Relaxed structures from a DFT study of In on Cd's site at the Te core of the 30° Shockley partial in CdTe (F-43m)

They can include metastable forms and reference structures, such as a clean host or a free molecule. Learned potentials proposed many of the starting structures, and made any amorphous part.

The defect in the dipole's cell (Cd287InTe288, charge -1), relaxed in r2SCAN:
576
Lattice="24.8616 -22.7179 1.0841 23.4425 22.7179 -1.3517 0 0 18.5481" pbc="T T T"
Te 14.405 10.802 -0.66
Cd 33.177 11.863 -0.669
Te 30.518 10.883 -0.553
Te 19.816 7.051 -0.484
Te 27.889 7.083 -0.454
Cd 30.545 8.056 -0.53
Te 22.48 10.84 -0.486
Cd 17.088 11.752 -0.549
Cd 25.155 11.797 -0.489
Te 17.125 14.61 -0.548
Te 25.173 14.636 -0.465
Cd 19.813 15.552 -0.472
Cd 27.847 15.606 -0.511
Cd 27.965 4.25 -0.357
Cd 22.494 7.997 -0.445
Te 19.882 18.402 -0.391
Te 27.893 18.441 -0.426
Cd 22.572 19.37 -0.374
Te 30.879 -0.514 -0.127
Cd 25.526 0.463 -0.136
Cd 33.494 0.509 -0.123
Cd 17.48 0.41 -0.04
Te 20.361 -4.258 0.126
Cd 31.107 -3.355 0.11
Cd 23.026 -3.317 0.061
Te 36.623 -4.219 0.21
Te 17.764 -8.03 0.346
Cd 36.603 -7.1 0.329
Cd 15.045 -3.32 0.344
Cd 12.412 -7.108 0.604
Cd 39.332 -3.39 0.608
Te 9.732 -8.036 0.726
Te 12.394 -4.299 0.655
Cd 7.125 -3.295 0.835
Te 7.235 -0.457 0.944
Te 39.595 -0.511 0.905
Te 47.592 -0.501 0.852
Cd 44.942 0.466 0.913
Cd 4.593 0.501 1.078
Te 4.872 3.331 1.326
Cd 7.58 4.269 1.332
Cd 39.954 4.377 1.32
Te 7.652 7.11 1.442
Te 39.929 7.182 1.406
Cd 37.234 0.756 1.556
Te 13.153 3.165 1.64
Te 37.253 3.514 1.634
Cd 10.368 7.976 1.559
Cd 34.539 8.129 1.625
Te 34.532 10.943 1.641
Cd 13.073 11.782 1.647
Te 15.764 7.023 1.745
Cd 15.85 4.174 1.81
Te 31.902 7.115 1.786
Cd 18.449 7.972 1.827
Te 18.445 10.824 1.777
Te 26.507 10.863 1.829
Cd 21.126 11.771 1.83
Cd 29.175 11.83 1.771
Te 21.156 14.619 1.846
Te 29.181 14.662 1.802
Te 21.275 3.297 1.942
Cd 31.943 4.291 1.87
Te 23.864 7.075 1.879
Cd 26.534 8.027 1.863
Cd 23.837 15.578 1.857
Te 23.896 18.42 1.938
Cd 26.576 19.398 1.901
Te 29.315 3.289 1.969
Cd 23.945 4.238 1.974
In 13.584 0.335 2.077
Te 26.874 -0.495 2.193
Te 34.874 -0.508 2.207
Cd 21.537 0.475 2.179
Cd 29.528 0.461 2.177
Te 18.89 -0.497 2.252
Cd 24.398 -18.447 2.44
Te 24.384 -4.261 2.384
Te 32.496 -4.274 2.444
Cd 27.057 -3.329 2.376
Te 21.716 -19.422 2.512
Te 24.471 -15.61 2.528
Cd 27.156 -14.659 2.501
Te 27.176 -11.818 2.525
Cd 29.864 -10.888 2.542
Te 21.785 -8.031 2.544
Te 29.851 -8.041 2.497
Cd 24.46 -7.096 2.486
Cd 35.189 -3.377 2.494
Cd 19.034 -3.325 2.456
Cd 19.174 -14.617 2.621
Te 35.25 -11.881 2.626
Cd 21.824 -10.861 2.569
Cd 32.543 -7.133 2.554
Te 16.385 -4.29 2.633
Te 19.145 -11.796 2.666
Te 37.949 -8.067 2.661
Cd 16.424 -7.113 2.68
Cd 13.772 -10.856 2.847
Te 13.753 -8.039 2.912
Cd 40.646 -7.162 2.852
Te 40.702 -4.298 2.924
Cd 11.126 -3.352 3.003
Cd 43.412 -3.371 3.014
Cd 8.408 -7.084 3.055
Te 8.436 -4.257 3.139
Te 43.596 -0.52 3.221
Cd 40.98 0.509 3.23
Cd 8.551 0.57 3.22
Te 11.192 -0.505 3.343
Te 3.273 -0.477 3.391
Cd 0.62 0.479 3.446
Te 41.186 3.317 3.623
Te 8.956 3.351 3.655
Cd 38.589 8.117 3.738
Cd 11.711 4.179 3.906
Te 11.711 7.032 3.897
Te 35.903 7.216 3.934
Cd 35.859 4.417 3.965
Te 14.412 10.82 3.98
Cd 33.181 11.872 3.969
Cd 14.407 7.956 4.063
Cd 30.547 8.059 4.106
Te 30.522 10.887 4.084
Cd 17.096 11.761 4.093
Cd 25.16 11.803 4.149
Te 17.128 14.617 4.09
Cd 27.851 15.612 4.128
Te 17.24 3.292 4.174
Te 33.289 3.317 4.196
Te 19.826 7.072 4.16
Te 27.891 7.085 4.182
Cd 22.506 8.009 4.195
Te 22.484 10.85 4.152
Te 25.176 14.642 4.172
Cd 19.818 15.554 4.166
Te 19.883 18.405 4.247
Te 27.899 18.447 4.208
Te 25.31 3.295 4.304
Cd 19.921 4.235 4.257
Cd 27.966 4.253 4.28
Cd 22.574 19.37 4.264
Te 14.925 -0.466 4.525
Te 22.876 -0.485 4.509
Te 30.877 -0.512 4.511
Cd 25.532 0.467 4.502
Cd 33.494 0.509 4.514
Cd 17.599 0.498 4.567
Cd 28.405 -18.443 4.734
Te 28.421 -4.267 4.705
Cd 31.105 -3.352 4.747
Cd 23.037 -3.315 4.7
Te 25.713 -19.405 4.754
Cd 20.426 -18.436 4.838
Te 28.489 -15.602 4.818
Cd 25.834 -10.876 4.843
Te 25.807 -8.037 4.808
Cd 28.489 -7.11 4.809
Te 20.377 -4.265 4.775
Te 36.623 -4.221 4.846
Te 20.47 -15.606 4.932
Cd 23.15 -14.652 4.852
Cd 31.185 -14.67 4.852
Te 23.153 -11.817 4.885
Te 31.214 -11.822 4.864
Cd 33.917 -10.924 4.945
Te 33.918 -8.058 4.88
Cd 20.441 -7.094 4.867
Cd 15.019 -3.312 4.927
Cd 17.804 -10.863 4.996
Te 17.774 -8.042 4.992
Cd 36.602 -7.102 4.963
Te 15.123 -11.786 5.153
Cd 12.419 -7.094 5.249
Cd 39.332 -3.39 5.244
Te 12.39 -4.275 5.344
Te 9.738 -8.026 5.366
Cd 7.133 -3.288 5.475
Te 39.595 -0.511 5.542
Te 47.589 -0.502 5.489
Cd 44.939 0.467 5.55
Te 7.281 -0.451 5.562
Cd 4.628 0.498 5.706
Cd 12.505 0.345 5.881
Te 4.889 3.328 5.959
Cd 7.606 4.252 5.999
Cd 39.954 4.376 5.957
Te 39.929 7.181 6.043
Te 7.665 7.099 6.085
Cd 37.234 0.756 6.192
Te 13.049 3.181 6.205
Cd 10.385 7.956 6.242
Te 37.254 3.514 6.271
Cd 34.538 8.131 6.262
Te 34.534 10.945 6.277
Cd 13.069 11.79 6.286
Te 15.748 6.973 6.387
Te 31.902 7.116 6.423
Te 18.44 10.811 6.416
Cd 29.174 11.826 6.408
Te 29.176 14.656 6.44
Cd 15.77 4.092 6.471
Cd 31.942 4.292 6.507
Te 23.868 7.076 6.517
Cd 18.421 7.954 6.471
Cd 26.538 8.026 6.5
Te 26.506 10.861 6.465
Cd 21.12 11.765 6.469
Te 21.156 14.614 6.484
Cd 23.836 15.577 6.494
Cd 26.581 19.398 6.539
Te 21.286 3.296 6.591
Te 29.314 3.289 6.606
Cd 23.953 4.239 6.616
Te 23.9 18.42 6.575
Te 26.874 -0.494 6.833
Te 34.874 -0.508 6.845
Cd 21.528 0.469 6.815
Cd 29.528 0.462 6.816
Te 18.881 -0.481 6.893
Te 24.384 -4.259 7.028
Cd 27.057 -3.328 7.016
Te 21.714 -19.421 7.149
Cd 24.396 -18.446 7.078
Cd 27.155 -14.658 7.137
Te 29.851 -8.039 7.133
Cd 24.459 -7.094 7.126
Te 32.496 -4.272 7.079
Cd 35.19 -3.378 7.13
Cd 19.001 -3.313 7.072
Te 24.47 -15.61 7.165
Te 27.176 -11.817 7.162
Cd 21.825 -10.859 7.209
Cd 29.863 -10.886 7.177
Te 21.785 -8.03 7.188
Cd 32.543 -7.131 7.185
Te 16.355 -4.261 7.249
Cd 19.175 -14.619 7.261
Te 35.253 -11.893 7.273
Te 19.147 -11.799 7.307
Te 37.948 -8.061 7.298
Cd 16.419 -7.075 7.301
Cd 13.773 -10.85 7.482
Cd 40.646 -7.159 7.489
Te 13.758 -8.035 7.55
Te 40.702 -4.295 7.561
Cd 8.401 -7.088 7.696
Cd 43.412 -3.37 7.651
Cd 11.068 -3.234 7.674
Te 8.417 -4.268 7.782
Te 43.595 -0.519 7.858
Cd 8.633 0.439 7.901
Cd 40.979 0.51 7.867
Te 3.284 -0.476 8.012
Cd 0.629 0.478 8.075
Te 11.219 -0.5 8.158
Te 8.934 3.282 8.311
Te 41.186 3.317 8.26
Cd 38.589 8.119 8.374
Cd 11.698 4.046 8.548
Cd 35.859 4.417 8.602
Te 11.715 6.949 8.556
Te 35.902 7.216 8.571
Te 14.407 10.813 8.612
Cd 33.178 11.866 8.605
Cd 14.384 7.947 8.684
Cd 30.547 8.056 8.745
Te 30.52 10.884 8.721
Cd 17.091 11.757 8.727
Te 17.127 14.615 8.726
Te 17.213 3.229 8.807
Te 33.289 3.317 8.832
Te 19.821 7.055 8.791
Te 27.891 7.083 8.821
Cd 22.498 8 8.829
Te 22.482 10.843 8.788
Cd 25.157 11.799 8.785
Te 25.173 14.638 8.809
Cd 19.816 15.554 8.802
Cd 27.847 15.608 8.765
Te 27.893 18.443 8.849
Te 25.312 3.293 8.945
Cd 19.869 4.21 8.884
Cd 27.967 4.251 8.919
Te 19.883 18.405 8.882
Cd 22.574 19.372 8.899
Te 14.867 -0.552 8.964
Te 22.868 -0.483 9.15
Te 30.877 -0.514 9.149
Cd 25.524 0.464 9.141
Cd 17.453 0.379 9.227
Cd 33.493 0.509 9.152
Te 28.423 -4.268 9.344
Cd 23.019 -3.315 9.336
Te 25.716 -19.406 9.387
Cd 28.409 -18.446 9.363
Te 25.809 -8.037 9.447
Cd 28.491 -7.112 9.447
Te 20.355 -4.251 9.402
Cd 31.106 -3.355 9.386
Cd 20.426 -18.436 9.477
Te 28.489 -15.603 9.45
Cd 23.152 -14.652 9.49
Cd 31.184 -14.669 9.482
Te 23.155 -11.817 9.524
Te 31.214 -11.82 9.498
Cd 25.836 -10.876 9.482
Te 33.917 -8.047 9.515
Cd 20.43 -7.079 9.504
Te 36.623 -4.218 9.483
Te 20.471 -15.606 9.571
Cd 17.8 -10.851 9.629
Cd 33.913 -10.908 9.574
Te 17.763 -8.03 9.617
Cd 36.604 -7.099 9.602
Cd 15.04 -3.246 9.614
Te 15.122 -11.784 9.788
Cd 12.414 -7.085 9.885
Cd 39.333 -3.389 9.881
Te 9.737 -8.035 10.001
Te 12.401 -4.285 9.959
Cd 7.126 -3.286 10.118
Te 47.595 -0.5 10.121
Te 7.229 -0.452 10.227
Te 39.596 -0.51 10.179
Cd 44.945 0.466 10.184
Cd 4.591 0.502 10.352
Te 4.873 3.331 10.599
Cd 7.589 4.257 10.612
Cd 39.954 4.377 10.594
Te 7.657 7.104 10.716
Te 39.929 7.182 10.679
Cd 37.234 0.756 10.83
Cd 10.372 7.981 10.836
Te 13.126 3.176 10.899
Te 37.253 3.514 10.908
Cd 34.538 8.127 10.899
Te 34.531 10.94 10.915
Cd 13.073 11.786 10.921
Te 15.769 7.035 11.016
Cd 29.174 11.828 11.044
Cd 15.783 4.177 11.066
Cd 31.942 4.289 11.145
Te 31.901 7.113 11.06
Cd 18.45 7.978 11.101
Cd 26.533 8.025 11.137
Te 18.448 10.83 11.051
Te 26.506 10.861 11.103
Cd 21.129 11.774 11.104
Te 21.157 14.621 11.121
Te 29.179 14.659 11.076
Cd 23.837 15.579 11.131
Te 21.273 3.297 11.218
Te 29.314 3.287 11.244
Cd 23.941 4.238 11.249
Te 23.864 7.075 11.154
Te 23.895 18.421 11.212
Cd 26.575 19.399 11.175
Cd 13.604 0.314 11.269
Te 18.875 -0.489 11.534
Te 26.87 -0.495 11.471
Te 34.875 -0.508 11.482
Cd 21.517 0.472 11.455
Cd 29.524 0.46 11.452
Cd 24.4 -18.447 11.712
Te 24.378 -4.258 11.66
Te 32.497 -4.276 11.718
Cd 19.011 -3.313 11.728
Cd 27.052 -3.329 11.651
Te 21.717 -19.422 11.786
Te 24.474 -15.61 11.801
Cd 27.16 -14.661 11.774
Te 27.179 -11.819 11.799
Cd 21.822 -10.856 11.843
Cd 29.867 -10.89 11.816
Te 21.78 -8.027 11.819
Te 29.853 -8.043 11.771
Cd 24.455 -7.093 11.761
Cd 32.545 -7.136 11.829
Cd 35.19 -3.378 11.768
Cd 19.173 -14.613 11.896
Te 35.25 -11.875 11.901
Te 19.143 -11.792 11.942
Te 37.95 -8.063 11.935
Cd 16.419 -7.102 11.946
Te 16.37 -4.288 11.892
Cd 13.77 -10.857 12.119
Cd 40.647 -7.16 12.126
Te 13.753 -8.043 12.185
Te 40.703 -4.296 12.198
Cd 8.405 -7.084 12.326
Cd 43.413 -3.37 12.287
Cd 11.114 -3.287 12.3
Te 8.436 -4.263 12.414
Te 43.598 -0.519 12.493
Cd 8.569 0.539 12.524
Cd 40.981 0.509 12.503
Te 11.181 -0.479 12.578
Te 3.268 -0.477 12.664
Cd 0.617 0.479 12.719
Te 8.951 3.341 12.935
Te 41.186 3.317 12.897
Cd 38.589 8.115 13.011
Cd 11.715 4.181 13.139
Cd 35.859 4.416 13.239
Te 11.706 7.04 13.178
Te 35.903 7.215 13.209
Cd 33.178 11.866 13.242
Cd 14.401 7.957 13.327
Te 14.412 10.823 13.255
Te 17.219 3.281 13.424
Te 19.823 7.066 13.432
Cd 30.545 8.056 13.381
Te 22.482 10.846 13.426
Te 30.519 10.884 13.358
Cd 17.096 11.762 13.366
Cd 25.158 11.8 13.423
Te 17.128 14.619 13.365
Te 25.174 14.639 13.446
Cd 19.817 15.555 13.441
Cd 27.848 15.609 13.401
Te 33.289 3.316 13.47
Cd 19.891 4.225 13.523
Te 27.889 7.082 13.457
Cd 22.501 8.005 13.469
Te 19.882 18.405 13.521
Te 27.893 18.443 13.482
Cd 22.573 19.371 13.539
Te 25.307 3.292 13.578
Cd 27.963 4.25 13.554
Te 14.901 -0.502 13.788
Te 22.862 -0.484 13.789
Te 30.878 -0.514 13.784
Cd 17.525 0.475 13.845
Cd 25.519 0.464 13.779
Cd 33.494 0.508 13.788
Te 25.712 -19.405 14.027
Cd 28.404 -18.443 14.005
Te 20.365 -4.26 14.047
Te 28.421 -4.268 13.978
Cd 31.104 -3.354 14.02
Cd 23.026 -3.314 13.975
Cd 20.427 -18.435 14.112
Te 28.492 -15.602 14.091
Cd 23.151 -14.652 14.124
Cd 31.192 -14.675 14.124
Te 31.217 -11.825 14.139
Cd 25.834 -10.877 14.116
Te 25.807 -8.038 14.081
Cd 20.433 -7.088 14.142
Cd 28.488 -7.111 14.082
Te 36.623 -4.221 14.12
Te 20.47 -15.605 14.205
Te 23.153 -11.817 14.157
Cd 33.92 -10.927 14.224
Te 33.919 -8.061 14.156
Cd 36.603 -7.103 14.239
Cd 15.016 -3.285 14.193
Cd 17.801 -10.855 14.27
Te 17.765 -8.033 14.266
Te 15.123 -11.788 14.425
Cd 12.412 -7.096 14.516
Cd 39.333 -3.391 14.518
Te 9.734 -8.034 14.637
Te 12.392 -4.285 14.612
Cd 7.128 -3.293 14.739
Te 7.247 -0.458 14.846
Te 39.597 -0.511 14.815
Te 47.588 -0.501 14.764
Cd 44.938 0.466 14.824
Cd 4.607 0.501 14.987
Cd 12.457 0.299 15.067
Te 4.88 3.33 15.234
Cd 39.955 4.376 15.231
Cd 7.599 4.25 15.259
Te 39.929 7.181 15.317
Te 7.663 7.097 15.364
Cd 37.235 0.755 15.466
Te 13.042 3.15 15.451
Te 37.254 3.514 15.545
Cd 10.387 7.946 15.523
Cd 34.538 8.129 15.536
Te 34.532 10.942 15.551
Cd 13.068 11.786 15.561
Cd 15.746 4.086 15.704
Te 15.744 6.969 15.654
Te 31.901 7.114 15.697
Cd 18.418 7.95 15.738
Te 18.438 10.807 15.689
Te 26.505 10.859 15.74
Cd 21.118 11.763 15.742
Cd 29.173 11.825 15.681
Te 29.177 14.656 15.712
Cd 31.941 4.29 15.781
Te 23.865 7.072 15.791
Cd 26.534 8.024 15.774
Te 21.154 14.612 15.758
Cd 23.834 15.575 15.768
Cd 26.578 19.396 15.812
Te 21.276 3.293 15.856
Te 29.313 3.288 15.88
Cd 23.945 4.235 15.887
Te 23.897 18.418 15.85
Te 26.873 -0.496 16.105
Te 34.875 -0.508 16.118
Cd 21.507 0.466 16.095
Cd 29.526 0.461 16.088
Te 18.856 -0.484 16.174
Te 24.383 -4.261 16.298
Cd 27.056 -3.33 16.288
Te 21.714 -19.421 16.423
Cd 24.396 -18.447 16.351
Te 24.47 -15.61 16.437
Cd 27.155 -14.659 16.409
Te 27.176 -11.817 16.434
Cd 29.863 -10.887 16.449
Te 29.852 -8.04 16.406
Cd 24.458 -7.095 16.398
Te 32.496 -4.272 16.352
Cd 35.19 -3.378 16.404
Cd 19.001 -3.313 16.352
Cd 19.174 -14.618 16.534
Cd 21.824 -10.86 16.481
Te 21.783 -8.031 16.458
Cd 32.543 -7.131 16.459
Te 16.349 -4.259 16.523
Te 35.253 -11.9 16.554
Te 19.145 -11.797 16.58
Te 37.948 -8.064 16.574
Cd 16.415 -7.077 16.581
Cd 13.773 -10.856 16.754
Te 13.755 -8.041 16.818
Cd 40.645 -7.161 16.764
Te 40.701 -4.297 16.836
Cd 43.411 -3.371 16.925
Cd 11.067 -3.219 16.912
Cd 8.402 -7.087 16.964
Te 8.42 -4.266 17.05
Te 43.595 -0.52 17.133
Cd 40.979 0.509 17.141
Cd 8.636 0.421 17.155
Te 3.274 -0.479 17.296
Te 11.233 -0.487 17.42
Cd 0.621 0.478 17.354
Te 41.186 3.317 17.535
Te 8.913 3.268 17.585
Cd 38.589 8.119 17.648
Cd 11.667 4.02 17.748
Te 11.72 6.919 17.842
Te 35.903 7.217 17.845
Cd 35.859 4.417 17.876
Cd 14.386 7.936 17.95
Te 17.206 3.234 18.062
Te 33.289 3.317 18.106
Te 25.31 3.292 18.216
Cd 19.874 4.207 18.152
Te 14.857 -0.567 18.336
Te 22.869 -0.486 18.419
Cd 28.405 -18.445 18.637
Te 28.423 -4.269 18.616
Te 25.712 -19.406 18.663
Te 28.485 -15.603 18.726
Te 25.809 -8.038 18.718
Cd 28.491 -7.112 18.72
Cd 20.426 -18.437 18.75
Te 20.471 -15.607 18.843
Cd 23.152 -14.653 18.763
Cd 31.177 -14.665 18.752
Te 23.155 -11.818 18.795
Te 31.212 -11.818 18.773
Cd 25.836 -10.877 18.754
Cd 33.911 -10.908 18.849
Te 33.916 -8.047 18.79
Cd 20.434 -7.087 18.777
Cd 17.8 -10.853 18.903
Te 15.122 -11.784 19.063
